{"compound": "Ru3Mo", "space_group": "#221", "method": "DFT (r2SCAN)", "density of states within about 0.2 eV of the Fermi level [states/eV per atom]": 0.851}
{"compound": "B1 NbC", "system": "+1.6% equibiaxial strain in (001)", "method": "revPBE", "density of states within about 0.2 eV of the Fermi level [states/eV per atom]": 0.388, "mean Fermi velocity [10⁵ m/s]": 7.760, "energy relative to the unstrained cell [meV/atom]": 11.16, "mean in-plane stress, positive in tension [GPa]": 9.927}